Within PET-MAD-S 1.6 (machine-learned potential), Ti3WRu2 (space group P4/mmm) is found to have a volume of 15 Å³ per atom.

Within MACE-MPA-0 (machine-learned potential), the zinc gallium oxide Zn2Ga2O5 (space group R3m) (-1.5% biaxial strain in the (10-10) plane) is found to have a lowest optical phonon at the zone centre (negative if imaginary) of 59.49 cm⁻¹.